Calculated properties

| Crystal | Space group | System | Functional | Remark | Surface energy σ [J/m2] |
|---|---|---|---|---|---|
| hexagonal Ru7Mo(11-20) surface | P-6m2, #187 | thickness t = 5.4 Å | DFT-r2SCAN | - | 3.34 |
| IrRhCoAl3 | P4mm | (110) surface, 6.2 Å film | DFT-r2SCAN | - | 2.21 |
| tetragonal CrNbN(110) surface | P4/nmm, #129 | thickness t = 6.4 Å | mBEEF | doubtful: it includes the strain energy of another functional's geometry | 2.12 |
| hexagonal Zn4RhIrSi2(11-20) surface | P-6m2, #187 | thickness t = 8.1 Å | r²SCAN+SOC | doubtful: it includes the strain energy of another functional's geometry | 1.52 |
| tetragonal PdRb2H4(100) surface | P42/mnm, #136 | thickness t = 14.5 Å | r²SCAN+D3(BJ) | - | 0.29 |
| monoclinic GaInSe3(010) surface | Cc, #9 | thickness t = 17.9 Å | HISS | doubtful: it includes the strain energy of another functional's geometry | 0.33 |
| tetragonal Mo4W4Ta(100) surface | I4/mmm, #139 | thickness t = 9.5 Å | EAM (force field) | - | 2.55 |
| hexagonal AlMn4C2As(11-20) surface | P-6m2, #187 | thickness t = 4.4 Å | HISS | doubtful: it includes the strain energy of another functional's geometry | 1.30 |
| monoclinic IrRb2O2F4(110) surface | C2/m, #12 | thickness t = 5.2 Å | DFT-PBEsol | - | 0.21 |
| YRhZn | P-62m | (10-10) surface, 12.2 Å film | r²SCAN+rVV10 | - | 1.66 |
| hexagonal Bi2RhMg6(10-10) surface | P-62m, #189 | thickness t = 21.1 Å | HSE03 | doubtful: it includes the strain energy of another functional's geometry | 0.44 |
| trigonal Al6Cu3Rh(11-20) surface | P3m1, #156 | thickness t = 4.1 Å | DFT-PBEsol | - | 1.47 |
| monoclinic Zn7Ir3(010) surface | C2/m, #12 | thickness t = 7.7 Å | DFT-r2SCAN | - | 1.62 |
| tetragonal CoRhTa4(101) surface | P4/mcc, #124 | thickness t = 3.9 Å | DFT-PBEsol | - | 2.89 |
| orthorhombic Co5IrSc6(010) surface | Cmmm, #65 | thickness t = 13.1 Å | DFT-r2SCAN | - | 1.86 |
| Fe2Si | P-3m1 | (11-20) surface, 3.9 Å film | DFT-PBEsol | - | 2.34 |
| tetragonal BSi2As(110) surface | I-42d, #122 | thickness t = 5.4 Å | PET-MAD-S 1.6 (machine-learned potential) | - | 1.51 |
| monoclinic AgPd4O8(110) surface | C2/m, #12 | thickness t = 10.4 Å | DFT-PBEsol | - | 0.95 |
| tetragonal Co8Ir(001) surface | I4/mmm, #139 | thickness t = 7.0 Å | DFT-r2SCAN | - | 2.46 |
| PrCrO4 | I41/amd | (110) surface, 7.7 Å film | SOGGA | doubtful: it includes the strain energy of another functional's geometry | 0.66 |
| rhombohedral Sn6GaIn8(0001) surface | R-3, #148 | thickness t = 12.7 Å | DFT-r2SCAN | doubtful: it includes the strain energy of another functional's geometry | 0.30 |
| tetragonal WHfO4(100) surface | P4/nmm, #129 | thickness t = 5.3 Å | DFT-r2SCAN | doubtful: the cells may differ in a second way, such as a distortion that only some of them made, so their differences needn't come from the stated change | 1.86 |
| hexagonal InAuHf(11-20) surface | P-6m2, #187 | thickness t = 9.3 Å | DFT-r2SCAN | - | 1.26 |
| orthorhombic PdPt2B(110) surface | Cmcm, #63 | thickness t = 9.7 Å | DFT-PBEsol | - | 1.92 |